## Ga2TeSe [Cm]
PET-OMat-S+D3(BJ) (machine-learned potential) results
formation energy: -0.4 eV per atom

## BiRuO3 [R3c]
PBE results
remark: doubtful: it includes the strain energy of another functional's geometry
formation energy: -0.8 eV per atom